DFT results

Cd2Nb2O7 (Fd-3m) / GLLB-SC / computed lowest direct bandgap 4.424 eV
ordered Cd0.2Hg0.2Zn0.6S (R3m), biaxially strained by -0.75% in the (11-20) plane / DFT-PBEsol / mean atomic volume 21 Å³ per atom